DFT results

OFR2 run on CdAsO2Cl (P21/m) finished: me* = 0.78 m_0
vdW-DF run on Ta2Nb5 (I4/mmm) finished: theoretical bandgap energy = 0.0 eV